Ti4Ta4W3 (space group C2/m) by GAM -> D(E) averaged from about 0.4 eV below to about 0.4 eV above EF 1.109 states/eV per atom
Sc2ZrNi4Si4 (space group Immm) by vdW-DF3-opt2 -> D(E) averaged from about 0.4 eV below to about 0.4 eV above EF 0.524 states/eV per atom
TiMnCu4Ga2 (space group P4/mmm), W_Ti, substitution level 1/4 by r2SCAN meta-GGA -> D(E) averaged from about 0.4 eV below to about 0.4 eV above EF 0.333 states/eV per atom, degree of spin polarisation around EF 9.97 %, M_tot per cell 17.43 Bohr magnetons, largest local magnetic moment (spin contribution) 3.962 Bohr magnetons
niobium monosulfide (NbS) (space group P3m1), Cd_Nb, substitution level 1/18 by HSE06 hybrid DFT -> D(E) averaged from about 0.4 eV below to about 0.4 eV above EF 0.488 states/eV per atom
YAu8Al4 (space group C2/m) by r2SCAN meta-GGA -> D(E) averaged from about 0.4 eV below to about 0.4 eV above EF 0.323 states/eV per atom
LaPt3Al2 (space group Cmcm), neutral V_La, 24 atoms/cell by OFR2 -> D(E) averaged from about 0.4 eV below to about 0.4 eV above EF 0.386 states/eV per atom
Ca2Cu4ZnGe3 (space group P-4m2), Ga_Zn, substitution level 1/4 by r2SCAN meta-GGA -> D(E) averaged from about 0.4 eV below to about 0.4 eV above EF 0.370 states/eV per atom
MnAl11Au (space group Cm) by TPSS -> D(E) averaged from about 0.4 eV below to about 0.4 eV above EF 0.435 states/eV per atom